Simulation summary

r2SCAN run on Ru2Al3 [I4/mmm], migration of the phosphorus interstitial, transition state (highest barrier) for (001) in-plane diffusion, P surrounded by 3 Al and 2 Ru, host Al off its lattice positions finished: Bader charge on P = -0.92 e, V_Bader(P) = 14.7 Å3
r2SCAN run on P substituting for Ta in amorphous Ta50C25N25, unweighted average over sites (remark: a learned potential made the glass) finished: Bader charge of P = -0.08 e, P Bader volume = 16.0 Å3, local magnetic moment of P = 0 μB, nearest-neighbor distance of P = 1.94 angstrom